Calculated properties

isolated In adatom on an unsupported 1T-SnS2 monolayer was studied in r2SCAN+rVV10 + spin-orbit coupling (remark: a shallow level, mostly set by the cell's size; depends on the cell's size; such values missed their lab check), where its trap level Et − Ev (+/0) equals 1.53 eV, its donor ionization energy (+/0) equals 0.42 eV and its CTL (+1/0) w.r.t. vacuum equals -5.58 eV.
Within r2SCAN, antimony on Si sites in the B20 CoSi(001) / Ti-terminated TiN(111) coincidence interface (substituting for Si 1.1 Å from the interface plane, one solute atom per 1.15 nm², matched at 6:15 surface cells, rotated by 0°, TiN strained by 1.5% and -2.4%) (remark: not checked against measurements; an idealized interface, with no sites tried inside the TiN; the host has moments that may be an artifact; the interface was relaxed in a higher electronic state) is found to have a bulk-to-segregation-site energy difference for the solute, substitutional in bulk CoSi as reference (negative = exothermic segregation) of -0.85 eV.
an isolated pair of neutral Ne and La atoms (lowest electronic state found, relative to the separate atoms) was studied in scalar-relativistic ωB97M-V (remark: not checked against measurements), where its interatomic potential at 1.1 Å equals 57.61 eV, its interatomic potential at 1.2 Å equals 39.10 eV, its interatomic potential at 1.3 Å equals 27.15 eV, its interatomic potential at 1.4 Å equals 18.99 eV, its interatomic potential at 1.5 Å equals 13.23 eV and its interatomic potential at 1.6 Å equals 9.137 eV.
The etch step (*O)2SiF2 + CF2(g) → (*O)SiF2-CF2-*O (CF2 inserting into the Si-O back bond; once the site has reacted with 1 HF) on (101) surface of α-cristobalite SiO2 with 4.9 fluorine atoms per square nanometer (1.63 nm² cell) was studied in r2SCAN+rVV10 (remark: charges from the smooth valence density), where its Bader charge of the reacting Si atom at the transition state equals 3.23 e, its Bader charge of the reacting O atom at the transition state equals -1.38 e and its Bader charge of the reacting C atom at the transition state equals 1.15 e.
Within r2SCAN+rVV10, W(110) with one in four surface atoms substituted by Pd (remark: the added element's arrangement is assumed) is found to have an electron work function of 4.87 eV.
Within CCSD(T)//PBE0-D3(BJ), the gas-phase reaction PH2(SMe) → PH2 + SMe (remark: not checked against measurements) is found to have a BDE_298 of 261.5 kJ mol⁻¹.
Within transition-state theory on rev-vdW-DF2//r2SCAN+rVV10, the reaction [C2H5S]* + Hf(NMe2)4 → NMe2* + [C2H5S]Hf(NMe2)3 (Hf(NMe2)4 = tetrakis(dimethylamido)hafnium) at a full inhibitor layer of ethanethiol (bound by EtSH + OH* → C2H5S* + H2O; 3.3 per nm²) on OH-terminated amorphous HfO2 (6.7 OH nm⁻²) (1.19 nm² cell, gas at 10 Pa) (remark: not checked against measurements; from a constrained structure, not a true saddle; one patch of a glass that a learned potential made; the products lie above the transition state; with estimated vibrations) is found to have an Ea(from adsorbed state, 250 °C) in the Arrhenius rate law of 0.78 eV, a log10 of the forward rate constant from the adsorbed state (s⁻¹) at 250 °C of 5.6 and a log10 of the probability of reaction per gas-surface collision at 250 °C of -14.5.
Within LAK, Ru2Sc (P6_3/mmc) (remark: not checked against measurements) is found to have a total Fermi surface area, summed over both spins of 29.7 Å⁻², a mean Fermi velocity vF of 3.48 ×10⁵ m/s and an electronic density of states at the Fermi energy, N(EF) of 1.02 states/(eV atom).
Within r2SCAN, the sessile Lomer edge dislocation in aluminum arsenide (AlAs) (F-43m) (Burgers vector 1/2⟨110⟩, line along ⟨110⟩, glide plane (001), core structure: 5/7 ring, dipole array with cores 20 Å apart) (remark: the same calculation in HSE06 missed its lab check; the crystal between the cell's cores is strongly sheared) is found to have a topmost filled level over both cores, measured from the top of the bulk valence band, at a bulk gap of 1.81 eV of 0.64 eV and a lowest empty electronic level of the two cores, referenced to the bulk Ev (Eg,bulk = 1.81 eV) of 1.54 eV.
Within HSE06, substitutional antimony on the nitrogen site in wurtzite gallium nitride (in its lowest form at each charge) (remark: the spin is unsure; not checked against measurements) is found to have an algebraically smallest eigenvalue of Pij, the elastic dipole tensor, in the +2 charge state with EF at the valence-band edge (positive if the crystal expands) of 27.7 eV, an elastic dipole P_mid (intermediate eigenvalue, positive for outward expansion of the crystal), charge +2, EF = VBM of 27.7 eV and a P1 in the +2 charge state for EF = Ev (elastic dipole principal values ordered P1 ≥ P2 ≥ P3, positive for dilatation of the crystal) of 32.2 eV.
Within PBE0-D3(BJ) on r2SCAN+rVV10 geometries, the reaction Al-O + H2O → Al-OH + H-O of one molecule with one Al-O bond in vitreous HfAl2O5 (at one 1.96 Å bond picked as typical, with the attacked Al bonded to 6 O, and the leaving O to 4 Al at angles of 92°, 102° and 166° to the bond) (remark: a learned potential made the glass) is found to have a calculated E_LUMO − E_HOMO at Γ for the starting cell without the molecule of 6.58 eV.
Within r2SCAN+rVV10//rev-vdW-DF2, Al(Me-amd)Cl2 on the Al/Co-terminated CoAl(110) surface (Me-amd: N,N'-dimethylacetamidinate) (remark: the same calculation in rev-vdW-DF2 missed its lab check; the slab's lower magnetic state isn't used) is found to have a chemisorption or physisorption energy (negative if bound) of -2.35 eV and a formation energy relative to Al(s), CH4(g), NH3(g), HCl(g) and H2(g) of -0.96 eV.
the gas-phase reaction Zr(vinyl)(OMe)3 → Zr(OMe)3 + vinyl was studied in a collision-limit estimate on ωB97M-V//PBE0-D3(BJ) (remark: not checked against measurements), where its upper-limit estimate of log10(k∞ / s⁻¹) at T = 200 °C equals -17.5, its upper-limit estimate of log10(k∞ / s⁻¹) at T = 300 °C equals -11.0 and its upper-limit estimate of log10(k∞ / s⁻¹) at T = 400 °C equals -6.5.
Within RPBE//rev-vdW-DF2, the elementary step CCHCHC(CH)CHC* + O* → CCHCHC(C)CHC* + OH* on Rh(111) is found to have a reaction barrier referenced to the separately adsorbed reactants of 1.28 eV.
An O atom (bonded to 3 In and 1 Ga; 2.75 Å from the defect) at interstitial H (charge -1; as H on metal; nearest metals In at 1.9 Å, In at 2.0 Å, Ga at 2.6 Å, Ga at 3.1 Å and In at 3.1 Å) in amorphous indium gallium zinc oxide with an atomic ratio of In:Ga:Zn = 2:2:1 was studied in HSE06 on r2SCAN geometries (remark: such values missed their lab check; a learned potential made the glass; usually not the lowest form at this charge; the sign means little, as η is near 1), where its ¹⁷O quadrupole coupling C_Q (eQV_zz/h) equals -2.74 MHz.
Within scalar-relativistic CCSD(T), an isolated pair of neutral H and Se atoms (lowest electronic state found, classical scattering by the repulsive part of the potential, by centre-of-mass energy) (remark: not checked against measurements) is found to have a diffusion cross-section Q⁽¹⁾ at E = 100 eV of 0.908 Å², a diffusion cross-section Q⁽¹⁾ at E = 300 eV of 0.393 Å², a diffusion cross-section Q⁽¹⁾ at E = 1000 eV of 0.138 Å² and a diffusion cross-section Q⁽¹⁾ at E = 3000 eV of 0.0438 Å².